DFT results

r²SCAN+rVV10 predicts that Ba3As2O8 (0001) covered by silicon (111) has a separation work of 0.444 J/m2, a minimum interfacial distance of 3.07 angstrom and an interface dipole barrier of 1.06 eV. r²SCAN+rVV10 gives gold (111) covered by Hf5Si3 (0001) a separation work of 3.86 J/m2, a minimum interfacial distance of 2.49 angstrom and a work function of Hf5Si3 minus that of Au of -2.19 eV. r²SCAN+rVV10 predicts that Ca3SiO (001) covered by magnesium fluoride (110) has a separation work of 0.869 J/m2, a minimum interfacial distance of 2.33 angstrom and an interface dipole barrier of 0.991 eV. r²SCAN+rVV10 predicts that manganese(II) fluoride (100) covered by calcium fluoride (110), lattice match 2 has a separation work of 0.732 J/m2, a minimum interfacial distance of 2.02 angstrom and an interface dipole barrier of -2.12 eV. r²SCAN+rVV10 gives Ba2Bi2O5 (10-1) covered by bismuth (0001) (remark: this method failed a lab check: work of separation) a separation work of 0.318 J/m2. r²SCAN+rVV10 predicts that tin dioxide (100) covered by trigonal praseodymium(III) oxide (0001) has a separation work of 1.62 J/m2, a minimum interfacial distance of 2.06 angstrom and an interface dipole barrier of -2.50 eV. r²SCAN+rVV10 gives R-3m Sb2Te3(0001) on P-62m CaP(10-10) a separation work of 0.714 J/m2, a minimum interfacial distance of 3.06 angstrom and an interface dipole barrier of 1.30 eV. r²SCAN+rVV10 predicts that 4H silicon carbide (10-10) covered by manganese phosphorus trisulfide (001), lattice match 3 has a separation work of 0.392 J/m2, a minimum interfacial distance of 3.26 angstrom and an interface dipole barrier of -0.224 eV. r²SCAN+rVV10 gives calcium iodide (0001) covered by tetragonal barium titanate (210) a separation work of 0.315 J/m2 and a minimum interfacial distance of 3.13 angstrom. r²SCAN+rVV10 predicts that Fm-3m HfN(100) on Im-3m Mo(100), fit 2 has a separation work of 3.05 J/m2, a minimum interfacial distance of 2.51 angstrom and a work function of HfN minus that of Mo of -1.58 eV. r²SCAN+rVV10 gives tetragonal barium titanate (100) covered by BaMg2Sb2 (0001) a separation work of 1.33 J/m2, a minimum interfacial distance of 2.04 angstrom and an interface dipole barrier of -0.113 eV. r²SCAN+rVV10 predicts that cubic germanium telluride (110) covered by titanium monosilicide (110) (remark: this method failed a lab check: work of separation) has a separation work of 1.37 J/m2. r²SCAN+rVV10 predicts that Pt6Si5 (001) covered by titanium (10-10) has a separation work of 4.59 J/m2, a minimum interfacial distance of 2.51 angstrom and a work function of Ti minus that of Pt6Si5 of -1.26 eV. r²SCAN+rVV10 gives beryllium oxide (10-10) covered by potassium hexachloroplatinate (111) a separation work of 0.325 J/m2, a minimum interfacial distance of 2.51 angstrom and an interface dipole barrier of -0.265 eV. r²SCAN+rVV10 predicts that vanadium aluminum carbide (0001) covered by trivanadium silicide (100) has a separation work of 4.86 J/m2, a minimum interfacial distance of 2.40 angstrom and a work function of V3Si minus that of V2AlC of -0.538 eV. r²SCAN+rVV10 predicts that lithium carbonate (001) (zabuyelite structure) covered by tin (100) (remark: this method failed a lab check: a work of adhesion's change between two substrates) has an ideal work of separation (W_sep) of 0.300 J/m2, an interfacial work of adhesion (bounded above by 2γ of the metal) of 0.299 J/m2 and an angle of contact of 120 °. r²SCAN+rVV10 predicts that lead chlorofluoride (001) covered by NaErS2 (0001), lattice match 2 has a separation work of 0.240 J/m2, a minimum interfacial distance of 2.69 angstrom and an interface dipole barrier of -0.381 eV. r²SCAN+rVV10 gives Sr3Sn2O7 (100) covered by magnesium germanium arsenide (100) a separation work of 1.09 J/m2, a minimum interfacial distance of 1.85 angstrom and an interface dipole barrier of 2.31 eV. r²SCAN+rVV10 predicts that tin monosulfide (100) covered by Ni3Sn4 (20-1) (remark: this method failed a lab check: work of separation) has a separation work of 0.843 J/m2. r²SCAN+rVV10 predicts that cubic cesium lead bromide (100) covered by yttrium fluoride (010) has a separation work of 0.278 J/m2, a minimum interfacial distance of 2.59 angstrom and an interface dipole barrier of 0.287 eV. r²SCAN+rVV10 predicts that boron oxide (01−11) (trigonal boria structure) covered by bismuth (0001) (remark: this method failed a lab check: a work of adhesion's change between two substrates) has an ideal work of separation (W_sep) of 0.190 J/m2, an interfacial work of adhesion (bounded above by 2γ of the metal) of 0.189 J/m2 and an angle of contact of 113 °. r²SCAN+rVV10 predicts that ZrRh3 (100) covered by LaRh (010) has a separation work of 3.26 J/m2, a minimum interfacial distance of 2.90 angstrom and a work function of LaRh minus that of ZrRh3 of -2.05 eV. r²SCAN+rVV10 gives gallium antimonide (110) covered by SrN6 (113) a separation work of 0.370 J/m2, a minimum interfacial distance of 2.16 angstrom and an interface dipole barrier of -0.749 eV. r²SCAN+rVV10 gives trichromium silicide (100) covered by trivanadium silicide (100) a separation work of 6.94 J/m2, a minimum interfacial distance of 2.34 angstrom and a work function of V3Si minus that of Cr3Si of 0.0946 eV.